triclinic C8H24F6N7NiP [No. 2]
functional: r2SCAN+rVV10
formation energy: -0.58 eV per atom

ZnAlMoO4 [Cmcm]
functional: DFT-r2SCAN
mean spins with what they induce (Mo): 2.78 μB

Cu3PS4 [P-43m]
functional: DFT-r2SCAN
interband ε2 (3 eV): 8.6
interband ε2 (5 eV): 4.2

KCr5S8 [C2/m]
functional: r2SCAN shifted to the HSE06 gap
refractive index at 589 nm (at 32° from a): 3.26
refractive index at 589 nm (at 47° from c): 3.31
refractive index at 589 nm (along b): 3.50

tetragonal tristrontium aluminate [No. 139]
functional: GW (G0W0 from r2SCAN)
theoretical band gap: 4.54 eV
expt.: Sr3Al2O6 (Pa-3): band gap = 6.3 eV

tetragonal CrZrF6 [No. 139]
functional: r2SCAN+U
electron density of states mass: 11 m_e
effective density of conduction states at 300 K: 9.4e+20 per cm³
distance to the next conduction band of its spin: 0.29 eV
hole mass: 31 m_e
hole density of states mass: 15 m_e
effective density of valence states at 300 K: 1.4e+21 per cm³

orthorhombic La2Au2Si3 [No. 63]
functional: DFT-r2SCAN
mean Bader basin volume (La): 21.7 Å³
mean Bader basin volume (Au): 22.9 Å³
mean Bader basin volume (Si): 19.8 Å³

SnH6C2OSF2 [P-1]
functional: r2SCAN+rVV10
energy above hull: 150 meV/atom
cohesive energy: 3.92 eV/atom
density: 2.64 g/cm³
formation energy with spin-orbit coupling: -0.795 eV/atom

tetragonal Sr2Ni4InGe3 [No. 115]
functional: DFT-r2SCAN
states at the Fermi level: 0.64 per eV per atom

trigonal VMo2CoP4 [No. 164]
functional: DFT-r2SCAN
field gradient Vzz (V): -1.54 ×10²¹ V/m²
field gradient's asymmetry (V): 0.10
quadrupole coupling size (V): 1.94 MHz
highest NQR line (V): 0.415 MHz
field gradient Vzz (Mo): -3.99 ×10²¹ V/m²
field gradient's asymmetry (Mo): 0.01

orthorhombic Cd(VO)2(PO4)2 [No. 43]
functional: r2SCAN+U
site moments (V): 0.74 μB

rhombohedral Sc4Co2Ni [No. 166]
functional: DFT-r2SCAN
states at the Fermi level per eV per atom of its element (Sc 3d): 0.47
states at the Fermi level per eV per atom of its element (Co 3d): 0.30
states at the Fermi level per eV per atom of its element (Ni 3d): 0.14